Crystal	Symmetry	Functional	Remark	Result
SrCaMg₄P₂As₂	Cm, no. 8	vdW-DF	-	hole conductivity effective mass (directional harmonic mean) 0.307 m0; E_mix (ref. CaMg₂PAs and SrMg₂PAs, both P3m1) 5.342 meV per atom
Fr2K2OI2	I4/mmm	DFT-r2SCAN	doubtful	hole conductivity effective mass (directional harmonic mean) 2.390 m0